Calculated properties

W2V2CN3 (Cmmm) was studied in PBEsol, where its mean density of states in a window of roughly ±0.2 eV centred on E_F equals 0.694 states/eV per atom, its polycrystalline shear modulus in the Voigt-Reuss-Hill approximation equals 121.6 GPa, its E_Hill equals 327.4 GPa, its polycrystalline Poisson's ratio ν (Hill average) equals 0.346, its polycrystalline P-wave velocity equals 6.682 km/s and its S-wave velocity of the polycrystalline material equals 3.243 km/s.